Simulation summary

| formula | symmetry | case | functional | result |
|---|---|---|---|---|
| Fe2Pd6Cu(100) surface | Fmmm | slab thickness = 5.8 Å | r²SCAN | surface formation energy 1.78 J/m² |
| Mg4CuPt23Ga4 | I4/mmm | - | PBEsol | average DOS within approximately ±0.4 eV of the Fermi level 0.648 states/eV per atom |